First-principles data

## CsAlAsH (P3m1)
DFT (LDA) results
remark: doubtful
m_e*: 0.19 m₀

## monoclinic C₂H₄N₂NiS₄ (P2₁/c)
DFT-HSE06 results
m_e*: 2.91 m₀

## cubic perovskite potassium tantalate, +1% biaxial strain in the (110) plane
DFT-PBEsol results
m_e*: 0.39 m₀
experiment: unstrained KTaO3 (perovskite, Pm-3m): electron mass 0.8 m_e (density-of-states, Seebeck coefficient)

## triclinic Ge₂₀H₄₆N₂O₂Zn₂ (P1̄)
DFT (LDA) results
m_e*: 0.88 m₀

## orthorhombic CuCd₂GaS₄ (Pmn2₁)
DFT-r2SCAN results
m_e*: 0.15 m₀

## rhombohedral Hg₂Zn₅S₇ (R3m)
DFT-PBEsol results
m_e*: 0.11 m₀

## rhombohedral BaMgC₂N₄ (R3̄m)
DFT-HSE06 results
m_e*: 0.70 m₀

## SnPtSSe3 (Cm)
LAK results
m_e*: 0.49 m₀

## rhombohedral Ca₄N₂HBr (R3̄m)
TASK results
m_e*: 0.82 m₀

## monoclinic lead zirconate (P2₁/m), +2.4% uniaxial strain along [010], other dimensions held
DFT-r2SCAN results
remark: doubtful
m_e*: 0.63 m₀

## tetragonal red lead (P4₂/mbc), -2% biaxial strain in the (100) plane
DFT-r2SCAN results
m_e*: 0.39 m₀

## trigonal Cu₂GaAlO₄ (P3̄m1), +1.6% biaxial strain in the (0001) plane
DFT-PBEsol results
m_e*: 0.56 m₀